Computed values

We ran r2SCAN+SOC on PbClBr [No. 62] (remark: doubtful: it includes the strain energy of another functional's geometry) and found that its ΔHf is -1.2 eV atom⁻¹.

We ran r2SCAN+rVV10 on the (11-20) surface of Ni3Ga2Al [P-3m1] (8.1 Å film) and found that its work function φ is 4.9 eV.

We ran DFT-r2SCAN on a neutral Pt antisite on the Si site (PtSi) in ScPt₅Si [No. 123] (28-atom host supercell, chemical potentials taken from the elemental phases) and found that its formation energy is 4.1 eV.

When P substituting for Se (PSe) (site 2 of 2) in Pb₇S₄Se₃ [No. 12] (1 out of 9) is calculated with PET-OMat-S (machine-learned potential), the substitution energy is 1.5 eV.

We ran DFT-PBEsol on CaZnSn(110) surface [No. 216] (7.0 Å thick film) and found that its surface energy σ is 0.9 J/m2.

When RhAsS(001) surface [No. 198] (11.5 Å thick film) is calculated with r2SCAN+D3(BJ), the E_vac − E_CBM is 4.8 eV.

When a sheet of CrTe2I [C2/m] (1 layer) is calculated with HISS, the electron effective mass m* is 0.63 mₑ.

When Nb substituting for Ti (NbTi) (next to 3 C and 1 N) in Ti₈C₃N₂ [No. 12] (1 out of 16) is calculated with r2SCAN+rVV10+SOC, the N(E) within ~0.4 eV of EF is 0.471 states/eV per atom.

We ran DFT-PBEsol on Sc₂RhZn [No. 225] and found that its elastic constant C44 is 46.58 GPa, its νH is 0.345, its aggregate compressional wave velocity VP is 5.171 km/s, its polycrystalline shear wave velocity is 2.512 km/s and its Debye temperature from elastic constants is 326.7 K.

When Pt₃Ag(112̄0) surface [No. 166] (6.9 Å thick film) is calculated with DFT-r2SCAN, the average nearest-neighbour interatomic distance is 2.648 Å, the geometric slab thickness excluding atomic radii is 5.778 Å and the closest atom–atom distance is 2.575 Å.

We ran DFT-PBEsol on Rb₄K₂AsBi [No. 156] and found that its N(E) within ~0.4 eV of EF is 0.810 states/eV per atom and its ΔH_mix relative to K₆AsBi (P6̄m2) and Rb₆AsBi (P6̄m2) is 10.2 meV atom⁻¹.

When Au₅Ag₂(110) surface [No. 15] (9.3 Å thick film) is calculated with DFT-HSE06 (remark: doubtful: it includes the strain energy of another functional's geometry), the surface energy σ is 0.9 J/m2.

We ran DFT (LDA) on a neutral Nb antisite on the Y site (NbY) in YNbSn [No. 129] (24-atom host supercell, chemical potentials taken from the elemental phases) (remark: doubtful: it includes the strain energy of another functional's geometry) and found that its formation energy is 2.0 eV.

When MnCuGa(112̄0) surface [No. 187] (6.1 Å thick film) is calculated with DFT-HSE06, the N(E) within ~0.2 eV of EF is 0.242 states/eV per atom, the spin polarisation of the electronic states near the Fermi level is 7.76 % and the maximum local spin moment is 4.198 μB.

We ran SG4 on ordered Sr₂Al₁.₅Ga₁.₅ [No. 38] and found that its N(E) within ~0.4 eV of EF is 0.646 states/eV per atom.

When Sr₂MnSi₂O₇ melilite is calculated with DFT-r2SCAN, the calculated width of the largest electronic gap close to EF is 2.423 eV and the calculated HOMO-LUMO energy gap ΔEHL is 2.423 eV.